Y4SnSbSeS (space group No. 10) by HSE => density of states within about 0.4 eV of the Fermi level 0.253 states/eV per atom, shear modulus (Hill average) 43.34 GPa, Young's modulus (Hill average) 107.4 GPa, highest zone-centre vibration of the computed cell 224.5 cm⁻¹, energy of mixing from Y4SnSbSe2 and Y4SnSbS2 in the P2/m structure 0.969 meV/atom, Poisson's ratio (Hill average) 0.239
ScV4Ru5 (space group P4/mmm), (110) surface, 4.2 Å film by r²SCAN => surface energy 2.29 J/m²